Calculated properties

| crystal | space group | case | theory | result |
|---|---|---|---|---|
| CaAu5Ga2 | Immm, no. 71 | - | HSE06 | calculated band gap 0.00 eV |
| PbSe (lead(II) selenide) | P63/mmc, no. 194 | (10-10) slab, t_film = 10.9 Å | r2SCAN | mean distance to the nearest neighbour 2.989 Å; distance between the film's outermost nuclei 9.437 Å; shortest distance between two atoms 2.965 Å |